{"compound": "Zn₃TeO₆", "space_group": "No. 15", "method": "r2SCAN with spin–orbit coupling", "SOC-induced valence-band spin splitting [meV]": 0.00, "spin-splitting parameter α of the valence band [eV Å]": 0.00, "conduction-band spin splitting [meV]": 0.00, "CB spin-splitting coefficient α [eV Å]": 0.00}
{"compound": "CsNaHfF₆", "space_group": "No. 163", "method": "r2SCAN with spin–orbit coupling", "SOC-induced valence-band spin splitting [meV]": 0.00, "spin-splitting parameter α of the valence band [eV Å]": 0.00, "conduction-band spin splitting [meV]": 0.00, "CB spin-splitting coefficient α [eV Å]": 0.00}
{"compound": "V₂O₅", "space_group": "No. 62", "method": "r2SCAN with spin–orbit coupling", "SOC-induced valence-band spin splitting [meV]": 0.00, "spin-splitting parameter α of the valence band [eV Å]": 0.00, "conduction-band spin splitting [meV]": 0.00, "CB spin-splitting coefficient α [eV Å]": 0.00}
{"compound": "PbTa₄O₁₁", "space_group": "No. 155", "method": "r2SCAN with spin–orbit coupling", "SOC-induced valence-band spin splitting [meV]": 0.00, "conduction-band spin splitting [meV]": 15, "CB spin-splitting coefficient α [eV Å]": 0.18}
{"compound": "AgScHfS₄", "space_group": "No. 74", "method": "r2SCAN with spin–orbit coupling", "SOC-induced valence-band spin splitting [meV]": 0.00, "spin-splitting parameter α of the valence band [eV Å]": 0.00, "conduction-band spin splitting [meV]": 0.00, "CB spin-splitting coefficient α [eV Å]": 0.00}
{"compound": "C₇H₇IN₂O₃", "space_group": "No. 2", "method": "r2SCAN with spin–orbit coupling", "SOC-induced valence-band spin splitting [meV]": 0.00, "spin-splitting parameter α of the valence band [eV Å]": 0.00, "conduction-band spin splitting [meV]": 0.00, "CB spin-splitting coefficient α [eV Å]": 0.00}
{"compound": "BaCaAg₂As₂", "space_group": "No. 164", "method": "r2SCAN with spin–orbit coupling", "SOC-induced valence-band spin splitting [meV]": 0.00, "spin-splitting parameter α of the valence band [eV Å]": 0.00, "conduction-band spin splitting [meV]": 0.00, "CB spin-splitting coefficient α [eV Å]": 0.00}
{"compound": "Tl₂PbHfSe₄", "space_group": "No. 15", "method": "r2SCAN with spin–orbit coupling", "SOC-induced valence-band spin splitting [meV]": 0.00, "spin-splitting parameter α of the valence band [eV Å]": 0.00, "conduction-band spin splitting [meV]": 0.00, "CB spin-splitting coefficient α [eV Å]": 0.00}
{"compound": "Na₃Co(NO₂)₆", "space_group": "No. 148", "method": "r2SCAN with spin–orbit coupling", "SOC-induced valence-band spin splitting [meV]": 0.00, "spin-splitting parameter α of the valence band [eV Å]": 0.00, "conduction-band spin splitting [meV]": 0.00, "CB spin-splitting coefficient α [eV Å]": 0.00}
{"compound": "RbCaCuH₄", "space_group": "No. 11", "method": "r2SCAN with spin–orbit coupling", "SOC-induced valence-band spin splitting [meV]": 0.00, "spin-splitting parameter α of the valence band [eV Å]": 0.00, "conduction-band spin splitting [meV]": 0.00, "CB spin-splitting coefficient α [eV Å]": 0.00}
{"compound": "Cs2PoBr2Cl4", "space_group": "I4/mmm", "method": "r2SCAN with spin–orbit coupling", "SOC-induced valence-band spin splitting [meV]": 0.00, "spin-splitting parameter α of the valence band [eV Å]": 0.00, "conduction-band spin splitting [meV]": 0.00, "CB spin-splitting coefficient α [eV Å]": 0.00}
{"compound": "K2HfS3", "space_group": "Cmcm", "method": "r2SCAN with spin–orbit coupling", "SOC-induced valence-band spin splitting [meV]": 0.00, "spin-splitting parameter α of the valence band [eV Å]": 0.00, "conduction-band spin splitting [meV]": 0.00, "CB spin-splitting coefficient α [eV Å]": 0.00}
{"compound": "Ca₃Ga₂P₄", "space_group": "No. 15", "method": "r2SCAN with spin–orbit coupling", "SOC-induced valence-band spin splitting [meV]": 0.00, "spin-splitting parameter α of the valence band [eV Å]": 0.00, "conduction-band spin splitting [meV]": 0.00, "CB spin-splitting coefficient α [eV Å]": 0.00}
{"compound": "C₂H₈N₈O₆Sr", "space_group": "No. 15", "method": "r2SCAN with spin–orbit coupling", "SOC-induced valence-band spin splitting [meV]": 0.00, "spin-splitting parameter α of the valence band [eV Å]": 0.00, "conduction-band spin splitting [meV]": 0.00, "CB spin-splitting coefficient α [eV Å]": 0.00}
{"compound": "Pt₃V₂S₈", "space_group": "No. 55", "method": "r2SCAN with spin–orbit coupling", "SOC-induced valence-band spin splitting [meV]": 0.00, "spin-splitting parameter α of the valence band [eV Å]": 0.00, "conduction-band spin splitting [meV]": 0.00, "CB spin-splitting coefficient α [eV Å]": 0.00}
{"compound": "C₈H₆O₂", "space_group": "No. 14", "method": "r2SCAN with spin–orbit coupling", "SOC-induced valence-band spin splitting [meV]": 0.00, "spin-splitting parameter α of the valence band [eV Å]": 0.00, "conduction-band spin splitting [meV]": 0.00, "CB spin-splitting coefficient α [eV Å]": 0.00}